Simulation summary

CuAl2 (copper dialuminide) [No. 140], unsupported 0.57-nm-thick nanosheet with (110) faces, made, 5-atomic-layer slab with two Al-terminated surfaces, each cleaved 1.35 Å above the underlying Al layer, top side carrying an ordered Cl adlayer of 4.9 × 10¹⁴ atoms/cm² / PBEsol on rescaled r²SCAN geometries / DOS at EF per conductor atom 0.467 states/(eV atom)
RhAl (rhodium aluminide) [No. 221], free-standing [100] NW (diameter 1.84 nm), 60-atom Al30Rh30 repeat unit / r²SCAN / N(EF) 0.178 states/(eV atom)
NiSi (nickel monosilicide) [No. 62], unsupported 0.77-nm-thick nanosheet with (100) faces, made, atomic layers: 12, termination: Si on Ni (both surfaces), as-cut outer layer spacing: 0.87 Å, adsorbate: Cl (ordered, top surface), coverage: 5.4 atoms/nm² / PBEsol on rescaled r²SCAN geometries / DOS at EF per conductor atom 0.403 states/(eV atom)
Os (osmium) [No. 194], free-standing [2-1-10] NW (diameter 1.23 nm), 23 atoms per period / PBEsol + non-self-consistent spin-orbit coupling on rescaled r²SCAN geometries (remark: functionals differ widely on its moments; its moments gain little, and may vanish with more k-points) / N(EF) 0.996 states/(eV atom)
IrAl [No. 221], free-standing [111] NW (diameter 0.96 nm), 28-atom Al14Ir14 repeat unit / PBEsol + non-self-consistent spin-orbit coupling on rescaled r²SCAN geometries (remark: functionals differ widely on its moments) / N(EF) 0.603 states/(eV atom)
Al (aluminium) [No. 225], free-standing [111] NW (diameter 1.27 nm), 55 atoms per period / PBEsol on rescaled r²SCAN geometries / N(EF) 0.419 states/(eV atom)
NiAl (nickel monoaluminide) [No. 221], aluminum atoms randomly occupying nickel lattice sites, c = 2.8/100 per lattice site, or 6% relative to Ni sites only / PBEsol / N(EF) 0.36 states/(eV atom)
Co (cobalt metal) [No. 194], unsupported 2.97-nm-thick nanosheet with (0001) faces, made, 15-layer slab / r²SCAN on rescaled PBEsol geometries / N(EF) 0.698 states/(eV atom)